r2SCAN run on monoclinic Ti2Pd6Pt intermetallic (space group C2/m, no. 12) finished: bare conduction-electron plasma energy Ep = 3.05 eV, lowest of the three principal unscreened plasma energies = 2.69 eV, position of the lowest plasmon resonance = 9.08 eV, solar absorptance of an opaque sample = 37 %, fraction of daylight transmitted by a 10-nm-thick film = 9 %, spectral extent of optical hyperbolicity = 0.00 eV